Computed values

[DFT-r2SCAN] BaPd2Sn2 [C2/m]: minimum first-shell distance around Pd = 2.681 Å, first-shell Pd bond distance (max.) = 2.997 Å
[r2SCAN+rVV10] GePdS4 [P2/m]: minimum first-shell distance around Pd = 2.378 Å, first-shell Pd bond distance (max.) = 2.386 Å